First-principles data

* La₃YBi₄ (Cmmm, no. 65): DFT-HSE06 computed band gap 0.00 eV
* ordered Mg₀.₄Hg₀.₄Zn₀.₂S (R3m, no. 160), lattice parameters set to Cd₂Hg₂ZnS₅ values: HISS+SOC computed band gap 1.83 eV
* ScPt₃Al₂ (P4/mmm, no. 123), lattice parameters set to ScIr₃Al₂ values: DFT-r2SCAN computed band gap 0.00 eV
* Cu₂TeBr₆ (R3̄, no. 148), uniaxial ε_[11̄00] = +2.4%, ε_⊥ = 0: HSE06+D3 computed band gap 2.44 eV